Calculated properties

- hcp Nb in P63/mmc: PBE lowest zone-center optical phonon frequency (negative if imaginary) -72.27 cm⁻¹
- trigonal Cd2HgS2Se in P3m1, biaxial ε∥ = +0.8%, (0001) plane: PBE+D3(BJ) lowest zone-center optical phonon frequency (negative if imaginary) 20.17 cm⁻¹
- rutile tin dioxide, biaxial ε∥ = +1.2%, (001) plane: PET-OMat-S+D3(BJ) (machine-learned potential) lowest zone-center optical phonon frequency (negative if imaginary) -81.37 cm⁻¹
- rock-salt scandium nitride, biaxial ε∥ = -3%, (001) plane: r2SCAN lowest zone-center optical phonon frequency (negative if imaginary) 218.3 cm⁻¹
- orthorhombic BaPO2I in Cmcm: SevenNet-0 (machine-learned potential) lowest zone-center optical phonon frequency (negative if imaginary) -441.3 cm⁻¹
- AgTlI2 in I4/mcm, -0.5% biaxial strain in the (001) plane: SevenNet-0 (machine-learned potential) lowest zone-center optical phonon frequency (negative if imaginary) 13.15 cm⁻¹
- ScZnInO4 in R3m, +3% biaxial strain in the (0001) plane, other dimensions held: PBEsol lowest zone-center optical phonon frequency (negative if imaginary) 81.39 cm⁻¹, average electronic part of the relative permittivity 4.842, directionally averaged long-wavelength refractive index 2.200
- Ni3Zn3GaAs in Amm2: PET-OMat-S (machine-learned potential) lowest zone-center optical phonon frequency (negative if imaginary) 32.08 cm⁻¹
- orthorhombic GaAlPAs in Pmm2, biaxial ε∥ = +1%, (001) plane: PBEsol lowest zone-center optical phonon frequency (negative if imaginary) 60.05 cm⁻¹, average electronic part of the relative permittivity 10.59, directionally averaged long-wavelength refractive index 3.255
- hexagonal gallium phosphide: PBEsol lowest zone-center optical phonon frequency (negative if imaginary) 72.38 cm⁻¹
- cubic strontium fluoride in Fm-3m, biaxial ε∥ = +1%, (110) plane: r2SCAN lowest zone-center optical phonon frequency (negative if imaginary) 208.3 cm⁻¹, average electronic part of the relative permittivity 2.152 [experiment: unstrained SrF2 (fluorite, Fm-3m): electronic permittivity = 2.07]
- monoclinic Sc2Y2AlN5 in C2/m: MACE-MPA-0+D3(BJ) (machine-learned potential) lowest zone-center optical phonon frequency (negative if imaginary) -123.7 cm⁻¹
- orthorhombic Ge5Si in Imm2, (001)-plane biaxial strain: +1%, cell clamped out of plane: SevenNet-0 (machine-learned potential) lowest zone-center optical phonon frequency (negative if imaginary) 69.58 cm⁻¹
- HfZn3 in Pm-3m: RPBE lowest zone-center optical phonon frequency (negative if imaginary) 106.8 cm⁻¹
- Sb2Se2Te, two-dimensional crystal: LDA lowest zone-center optical phonon frequency (negative if imaginary) 56.10 cm⁻¹
- Cd6S5Se in P3m1: PBEsol lowest zone-center optical phonon frequency (negative if imaginary) 26.42 cm⁻¹